First-principles data

crystal; space group; system; theory; remark; result
zinc-blende BN; -; magnesium atom occupying a boron lattice site (Mg_B), 1 × 10^20 defects per cm^3, each with charge +1 and 2 unpaired electrons, no phonon scattering by free carriers; HSE06 (partly with r2SCAN force constants) + T-matrix and Boltzmann transport; "the same calculation in r2SCAN missed its lab check on dopants that give free carriers; leaves out scattering by the defect's spin or reorientation; rough, as its spin state depends on the k-points"; lattice thermal conductivity at 300 K (with only the defect's mass change) 640 W/(m K)
4H-SiC; -; zirconium atom occupying a carbon lattice site (Zr_C), polytype 4H, site C(k), defect charge +2, Zr off-site after relaxation, defect density 1e20 cm^-3, scattering by free carriers excluded, direction-averaged; HSE06 (partly with r2SCAN force constants) + T-matrix and Boltzmann transport; "the same calculation in r2SCAN missed its lab check on dopants that give free carriers; from a small supercell, whose images affect the defect strongly"; lattice thermal conductivity at 300 K (with only the defect's mass change) 186 W/(m K)
rhombohedral ZnInGaO4; R3m, rhombohedral; silicon atom occupying a gallium lattice site (Si_Ga), ordered host, defect charge +1, defect density 1E20/cm³, carrier scattering of phonons omitted, direction-averaged; PBEsol (partly with r2SCAN force constants) + T-matrix and Boltzmann transport; "the same calculation in r2SCAN missed its lab check on dopants that give free carriers; the real, disordered material conducts heat much less well"; lattice thermal conductivity at 300 K (with only the defect's mass change) 22.8 W/(m K)
zinc-blende GaAs; F-43m; Pd on Ga's site, charge -1, no free-carrier scattering, 1e20 defects/cm³; r2SCAN + T-matrix and Boltzmann transport; "this method missed its lab check on dopants that give free carriers; rough, as its electronic state depends on the k-points; rough, as an atom is too loosely held to be harmonic; sensitive to a small gap between the defect's levels"; lattice thermal conductivity at 300 K (with only the defect's mass change) 37.9 W/(m K)
wurtzite AlN; -; ruthenium atom occupying an aluminum lattice site (Ru_Al), q = +1, defect density 1×10²⁰ cm⁻³, without phonon-carrier scattering, orientational average; HSE06 (partly with r2SCAN force constants) + T-matrix and Boltzmann transport; "the same calculation in r2SCAN missed its lab check on dopants that give free carriers; the defect's scattering is probably a little low; from a small supercell, whose images affect the defect strongly"; lattice thermal conductivity at 300 K (with only the defect's force-constant change) 213 W/(m K)
corundum (Al2O3); -; arsenic atom occupying an aluminum lattice site (As_Al), [defect] = 1×10²⁰ cm⁻³, q = +2, ignoring scattering from mobile carriers; r2SCAN + T-matrix and Boltzmann transport; "this method missed its lab check on dopants that give free carriers; the defect's scattering is probably a little low"; "lattice thermal conductivity at 300 K (perpendicular to c) 32.3 W/(m K); lattice thermal conductivity at 300 K (along c) 33.4 W/(m K)"
C; Fd-3m; Mo on C's site, charge -1, 1 unpaired electron, no free-carrier scattering, 1e20 defects/cm³; r2SCAN + T-matrix and Boltzmann transport; "this method missed its lab check on dopants that give free carriers; leaves out scattering by the defect's spin or reorientation; rough, as its electronic state depends on the k-points; the force constants are rough"; "lattice thermal conductivity at 300 K (with only the defect's mass change) 553 W/(m K); lattice thermal conductivity at 300 K (with only the defect's force-constant change) 686 W/(m K)"